Computed values

Fe-Pd-Ni compound Fe4Pd4Ni5, (100) slab, ~9 Å thick, indexed on the ordered crystal's axes, outermost Fe replaced by Pt / PBEsol / average nearest-neighbor distance 2.450 Å / vertical distance between the top and bottom atoms 8.748 Å / shortest interatomic distance between a substituted site and the remainder of the film 2.467 Å
RbLiHgF6 (rubidium lithium mercury fluoride) in #149, (11-20) facet, 10.8-Å-thick slab / PBEsol / average nearest-neighbor distance 1.988 Å / height difference between the highest and lowest nuclei in the film 11.15 Å / smallest interatomic separation 1.759 Å